First-principles data

GFN1-xTB (tight binding) predicts that Si3Ge2Sn in P3m1, trigonal (+3.6% biaxial strain in the (0001) plane, other dimensions held) has an E_strain of 27.40 meV per atom and a mean biaxial stress (tension positive) of 4.422 GPa. PET-OMAD-S (machine-learned potential) gives Hf2Ti2VN5 in R-3m, rhombohedral (-4.5% uniaxial strain along [11-20]) an E_strain of 22.26 meV per atom and a σ (uniaxial, tension positive) of -16.17 GPa. PET-OMat-S (machine-learned potential) predicts that YBCO (YBa2Cu3O7) (+2.25% shear strain between [010] and [100]) has an E_strain of 1.822 meV per atom and a shear stress σs of 1.885 GPa. MACE-MPA-0 (machine-learned potential) predicts that TaNbCo6 in P4/mmm, tetragonal (+2% uniaxial strain along [100], other dimensions held) has an E_strain of 4.976 meV per atom and a σ (uniaxial, tension positive) of 6.434 GPa.